compound & case & theory & remark & result \\
\hline
second transition state in the aqueous cleavage of the Si-N bond of Si(SiH3)(NH2)2-NHSiH3 (a cluster model of silicon-rich nitride) by acid hydrolysis with H3O⁺ & 3 further explicit waters, etchant at 1 mol/L, associative path; at this point: H transfer & ωB97M-V/SMD//B3LYP-D4 & - & Si-N Wiberg bond order (bond to the leaving group) 0.77; intrinsic atomic orbital charge on the central Si 1.37 e; intrinsic atomic orbital charge on the leaving N -1.17 e \\
the gas-phase dissociative ionization e⁻ + SiH(NHtBu)2 → SiH(NHtBu) + NHtBu⁺ (rearranged) + 2 e⁻ & - & B2GP-PLYP-D3(BJ)//ωB97X-D3(BJ) & not checked against measurements & thermochemical threshold energy at 0 K 7.43 eV \\